Compound & Symmetry & Functional & Result \\
\hline
Ag3AuSe2 & R32 & r2SCAN meta-GGA & ΔE(VB1–VB2) 0.90 eV \\
Y3InO & P63/mmc & r2SCAN meta-GGA & ΔE_f -1.56 eV/atom \\
Na₅H₇S₄O₁₈ & P1̄, no. 2 & r2SCAN meta-GGA & hole effective mass along [100] 4.2 m_0 \\
C₁₄H₁₄ClNO₅ & P2₁, no. 4 & r2SCAN + spin-orbit coupling & E_g (r2SCAN+SOC) 2.11 eV \\
Ac₂PrNa₃Te₆ & C2/m, no. 12 & r2SCAN+rVV10 & shortest Pr–Te distance 3.22 Å; shortest Na–Te distance 3.24 Å; shortest Ac–Te distance 3.30 Å \\
Mn2CrSe4 & P-1 & r2SCAN meta-GGA & fractional change in magnetic moment per fractional change in volume 0.37; hydrostatic bulk modulus 54.3 GPa \\
Pt₄PdCa₂Sb₃ & P4̄m2, no. 115 & r2SCAN meta-GGA & absolute value of eQV_zz/h at the palladium nucleus 10.4 MHz; highest pure quadrupole resonance frequency of palladium 3.13 MHz \\
ordered Ta₁.₅Nb₁.₅Rh & R32, no. 155 & r2SCAN meta-GGA & average Bader volume of Ta 16.1 Å³; average Bader volume of Nb 15.2 Å³; average Bader volume of Rh 21.0 Å³ \\
Rh6PtSn & C2/m & r2SCAN meta-GGA & bulk elastic modulus 240 GPa \\
AlY₄Se₂S & P2/m, no. 10 & r2SCAN meta-GGA & imaginary dielectric function ε_2 (interband only) at 0.5 eV 21; imaginary dielectric function ε_2 (interband only) at 0.75 eV 22; imaginary dielectric function ε_2 (interband only) at 1 eV 19; imaginary dielectric function ε_2 (interband only) at 1.25 eV 15; imaginary dielectric function ε_2 (interband only) at 1.5 eV 12; imaginary dielectric function ε_2 (interband only) at 2 eV 9.0 \\
Ti₁₂Bi₁₅YO₄₈ & P1, no. 1 & r2SCAN meta-GGA & electron mass parallel to the a-axis 0.89 m_0; b-axis electron effective mass 0.97 m_0 \\
Cu₂AgF₅ & Cmcm, no. 63 & HSE06 hybrid DFT & computed electronic band gap 3.14 eV \\
InMgCaSr & F4̄3m, no. 216 & r2SCAN meta-GGA & unscreened free-carrier plasma energy ħω_p 4.34 eV; lowest bulk plasmon energy 9.97 eV; plasmonic quality factor −ε_1/ε_2 at 633 nm 0.28; solar energy absorption of an opaque layer 38 %; visible transmittance T_vis at a film thickness of 10 nm 26 %; average interband dielectric loss factor ε″ over the 800–2500 nm band 26 \\
GaAu₆Ag & Amm2, no. 38 & r2SCAN meta-GGA & R at λ = 450 nm 56 %; R at λ = 550 nm 73 %; R at λ = 633 nm 80 %; R at λ = 650 nm 81 % \\
CoPt5 & C2/m & r2SCAN meta-GGA & ΔE_f -0.07 eV/atom \\
Sc3RhZn2 & Cmmm & r2SCAN meta-GGA & ħω_p 4.31 eV; root-mean-square Fermi velocity 4.72 ×10⁵ m/s; ρ_0 × λ 13.1 ×10⁻¹⁶ Ω m²; lowest free-carrier plasma energy 3.39 eV; largest principal plasma frequency 5.24 eV; product of resistivity and electron mean free path along the most favourable axis 9.25 ×10⁻¹⁶ Ω m² \\